- SrBe2N2 [I4/mcm], (100) surface, 11.2 Å film: PBEsol electron affinity 3.09 eV
- BiAs3Se6 [P21/m], (010) surface, 5.7 Å film: HSE06 electron affinity 4.67 eV
- orthorhombic In2S3 [#70], (010) face, thickness t = 10.7 Å: r2SCAN electron affinity 4.84 eV
- tetragonal K2CdSnS4 [#121], (001) face, thickness t = 13.4 Å: optB88-vdW electron affinity 5.65 eV
- orthorhombic BiSbSe3 [#31], two-dimensional structure, 3 layers thick: LDA (remark: doubtful) electron affinity 4.51 eV
- tetragonal NaAlH4, (101) face, thickness t = 13.5 Å: r²SCAN+D3(BJ)-ATM electron affinity 0.69 eV
- trigonal Sc2CF2 [#164], two-dimensional structure, 2 layers thick: HSE06+D3 electron affinity 3.48 eV
- orthorhombic ordered Mg0.2Hg0.8Se0.2Te0.8 [#44], (100) face, thickness t = 6.8 Å: AM05 electron affinity 3.82 eV
- triclinic NbReS4 [#2], two-dimensional structure, number of layers: 1: r²SCAN+D3(BJ) electron affinity 5.88 eV
- TiSn2S6 [R-3], sheet, 1 layer: MVS electron affinity 6.34 eV
- SrS2O6, sheet: r2SCAN electron affinity 1.89 eV
- tetragonal ordered In0.8Al0.2P0.2As0.8 [#119], (100) face, thickness t = 8.4 Å: HSE06 electron affinity 3.74 eV
- cubic AlAs, (110) face, thickness t = 16.1 Å: PBEsol+D3(BJ) electron affinity 4.38 eV; vs measured: AlAs (F-43m): electron affinity = 3.5 eV (approximate value)
- Cd2Zn3S2Se3 [R3m], (11-20) surface, 6.0 Å film: LDA electron affinity 4.15 eV
- tetragonal Ra2MgF6 [#139], (100) face, thickness t = 4.1 Å: r2SCAN electron affinity 1.33 eV
- KCuTe, (11-20) film, about 11 Å thick (on the ordered crystal's own axes), with Cs for the outermost K: vdW-DF-cx electron affinity 2.22 eV